{"compound": "BeIrFe2", "space_group": "P4_2/mmc", "method": "r2SCAN", "enthalpy of formation [eV atom⁻¹]": -0.22}
{"compound": "NbAgSiS4", "space_group": "P-1", "method": "r²SCAN+rVV10", "ρ [g/cm³]": 4.06, "energy relative to the most stable decomposition products [meV/atom]": 44, "E_coh [eV atom⁻¹]": 4.69, "total DOS at the Fermi energy [per eV per atom]": 0.23}
{"compound": "AlSc2FeO6", "space_group": "P-6m2", "method": "r²SCAN+U", "enthalpy of formation [eV atom⁻¹]": -3.22}
{"compound": "Ti2Ru2Si", "space_group": "R3m", "method": "r2SCAN", "ρ [g/cm³]": 7.80, "energy relative to the most stable decomposition products [meV/atom]": 105, "E_coh [eV atom⁻¹]": 6.12, "total DOS at the Fermi energy [per eV per atom]": 0.30}